Calculated properties

According to HISS, In on Hf's site next to interstitial H in monoclinic HfO2 [P21/c] (net spin 1 μB at charge -1 and 0 μB at charge -2, in a metastable form at charge -1) (remark: one charge is never the lowest (negative U); the pair isn't bound at some charges; such values missed their lab check) has a vertical emission energy for radiative electron capture at charge state -1 of 0.77 eV and a vertical electron photoionization energy of the defect in charge state -2 of 4.95 eV.